Simulation summary

Tl₂In₁₀Sn₃Te₁₉ [No. 5], temperature: 300 by Boltzmann equation in r2SCAN+rVV10 → lattice thermal conductivity (κ_xx + κ_yy + κ_zz)/3 at 300 K (r2SCAN, BTE) 0.26 W m⁻¹ K⁻¹, 300 K lattice thermal conductivity (LTC) in the lowest-κ direction from r2SCAN Boltzmann transport calculations 0.24 W m⁻¹ K⁻¹, max-to-min anisotropy ratio of the phonon thermal conductivity at 300 K from r²SCAN BTE calculations 1.24, mean relative phonon linewidth at 300 K (dispersion-corrected r2SCAN) 3.5 %, relative coherence contribution to the lattice thermal conductivity at 300 K (dispersion-corrected r2SCAN) 39 %
HgBe₄Te₄ [No. 160], temperature: 300 by Boltzmann equation in r2SCAN → lattice thermal conductivity (κ_xx + κ_yy + κ_zz)/3 at 300 K (r2SCAN, BTE) 12.73 W m⁻¹ K⁻¹, lattice thermal conductivity along the least conductive direction at 300 K (r2SCAN) 3.98 W m⁻¹ K⁻¹, κ_L,max/κ_L,min (r2SCAN, 300 K) 4.3, r2SCAN average phonon linewidth-to-frequency ratio at 300 K 0.5 %, proportion of κ_L due to wave-like phonon tunnelling at 300 K (Boltzmann equation, r2SCAN) 0.57 %
ordered Hg₀.₂₅Cd₀.₇₅Se [No. 215], temperature: 300 by Boltzmann equation in r2SCAN+rVV10 → lattice thermal conductivity (κ_xx + κ_yy + κ_zz)/3 at 300 K (r2SCAN, BTE) 1.18 W m⁻¹ K⁻¹, 300 K lattice thermal conductivity (LTC) in the lowest-κ direction from r2SCAN Boltzmann transport calculations 1.18 W m⁻¹ K⁻¹, max-to-min anisotropy ratio of the phonon thermal conductivity at 300 K from r²SCAN BTE calculations 1.00, mean relative phonon linewidth at 300 K (dispersion-corrected r2SCAN) 3.4 %, proportion of κ_L due to wave-like phonon tunnelling at 300 K (Boltzmann equation, r2SCAN) 8.85 %
ZnBeP₂ON₄ [No. 36], temperature: 300, grain: 20 by Boltzmann equation in r2SCAN → lattice thermal conductivity (κ_xx + κ_yy + κ_zz)/3 at 300 K (r2SCAN, BTE) 46.64 W m⁻¹ K⁻¹, 300 K lattice thermal conductivity (LTC) in the lowest-κ direction from r2SCAN Boltzmann transport calculations 26.81 W m⁻¹ K⁻¹, max-to-min anisotropy ratio of the phonon thermal conductivity at 300 K from r²SCAN BTE calculations 2.90, mean relative spectral width of the phonon modes at 300 K from Boltzmann transport theory at the r²SCAN level 0.52 %, proportion of κ_L due to wave-like phonon tunnelling at 300 K (Boltzmann equation, r2SCAN) 0.40 %, isotropically averaged lattice contribution to the thermal conductivity for a crystallite size of 20 nm at 300 K (DFT, r2SCAN) 10.9 W m⁻¹ K⁻¹